## Nb3Ga2 (P4/mbm)
r2SCAN meta-GGA results
density of electronic states g(E) within roughly 0.2 eV on either side of the Fermi level: 0.386 states/eV per atom

## NaCrTe2 (R-3m), same cell size and shape as AgCrTe2
PBEsol+DMFT results
long-time d-shell moment in the paramagnet (maximum over sites): 3.329 Bohr magnetons
largest unscreened (instantaneous) d-shell local moment: 3.534 Bohr magnetons

## Sc2CuInO5 (P3m1)
rev-vdW-DF2 results
formation enthalpy: -2.40 eV per atom

## CdAt2 (P63mc)
RS-DDH results
calculated smallest valence-to-conduction band gap at the same k-point: 2.241 eV

## Y2Au3Si (Pmm2), (100) plane strained biaxially by +1%
DFT (PBEsol) results
remark: doubtful
ΔE vs. the undeformed cell: 3.472 meV atom⁻¹

## GaIn3AlN5 (Imm2)
SevenNet-l3i5 (machine-learned potential) results
formation enthalpy: -0.30 eV per atom

## RuRh3Co2 (P3m1)
PET-OMat-S (machine-learned potential) results
Hill-averaged shear modulus GH: 128.4 GPa
E_Hill: 324.3 GPa
second-order elastic constant C11: 437.5 GPa
second-order elastic constant C12: 145.9 GPa
second-order elastic constant C13: 112.3 GPa
second-order elastic constant C33: 433.0 GPa

## Pb2HgO2Cl2 (C2/m)
DFT (PBEsol) results
remark: doubtful
electron effective mass: 0.54 mₑ

## CMn2 (C2/m), FM configuration
WC results
magnetic moment per atom: 1.16 μB per atom

## ReNb2WSe8 (P-6m2)
GFN1-xTB (tight binding) results
volume: 18.1 Å³/atom

## HoSH (P-6m2), same cell size and shape as HoSeH
PBEsol+SOC results
magnetic moment per atom: 1.27 μB per atom

## Pb3SnS4 (Pmm2), -2.4% uniaxial strain along [010]
rev-vdW-DF2 results
lattice constant a: 4.085 angstrom
lattice parameter b: 8.502 angstrom
lattice parameter c: 5.966 angstrom
mass density: 6.961 g/cm³
average nearest-neighbour interatomic distance: 2.876 angstrom
smallest first-neighbour distance of tin: 2.734 angstrom

## MgZn5Te6 (P3m1)
WC results
hole conductivity effective mass (directional harmonic mean): 0.236 mₑ

## Ca2Au2Cd3 (C2/m)
PET-MAD-S 1.6 (machine-learned potential) results
volume: 23.3 Å³/atom

## SrLaRu2Pb2 (P4mm)
HSE06 hybrid DFT results
Hill-averaged shear modulus GH: 27.97 GPa
E_Hill: 71.82 GPa
second-order elastic constant C11: 126.1 GPa
second-order elastic constant C12: 49.15 GPa
second-order elastic constant C13: 27.27 GPa
second-order elastic constant C33: 69.22 GPa

## delta-Pd2Al3 (P-3m1), uniaxial strain ε = -1% along [1-100]
DFT (PBEsol) results
density of electronic states g(E) within roughly 0.2 eV on either side of the Fermi level: 0.231 states/eV per atom
ΔE vs. the undeformed cell: 0.912 meV atom⁻¹
uniaxial stress σ (positive in tension): -1.809 GPa

## MnHgTe2 (R-3m), FM configuration
SCAN+rVV10 results
magnetic moment per atom: 0.80 μB per atom

## CuGeF4 (C2/c)
r2SCAN meta-GGA results
magnetic moment per atom: 0.17 μB per atom

## Ag3Cd (Pm-3m), same cell size and shape as Ag3In
r2SCAN meta-GGA results
density of electronic states g(E) within roughly 0.2 eV on either side of the Fermi level: 0.267 states/eV per atom
Hill-averaged shear modulus GH: 25.25 GPa
E_Hill: 68.88 GPa
second-order elastic constant C11: 101.9 GPa
second-order elastic constant C12: 75.61 GPa
second-order elastic constant C44: 39.00 GPa

## Pb4SnSe2Te3 (Imm2), (010) plane strained biaxially by +1.5%
HSE06 hybrid DFT results
lattice constant a: 4.542 angstrom
lattice parameter b: 6.366 angstrom
lattice parameter c: 22.79 angstrom
mass density: 7.502 g/cm³
average nearest-neighbour interatomic distance: 3.078 angstrom
smallest first-neighbour distance of tin: 3.091 angstrom

## SnSi5C2 (Pmm2)
DFT (PBEsol) results
formation enthalpy: 0.42 eV per atom

## Pd4Mg3Al (P4/mmm), P4/mmm order with 50% unlike pairs
r2SCAN meta-GGA results
mass density: 7.157 g/cm³
average nearest-neighbour interatomic distance: 2.685 angstrom

## Ta4IrPt3Al4 (Amm2), external pressure of 10 GPa
r2SCAN meta-GGA results
lattice constant a: 7.934 angstrom
lattice parameter b: 5.138 angstrom
lattice parameter c: 8.864 angstrom
mass density: 14.79 g/cm³
average nearest-neighbour interatomic distance: 2.587 angstrom
average distance from the Pt site to the atoms in its nearest-neighbour shell: 2.681 angstrom

## MnZn3Te2Se2 (Cmm2)
r2SCAN meta-GGA results
remark: not the ground state
lowest optical phonon frequency at Γ (imaginary shown as negative): 57.34 cm-1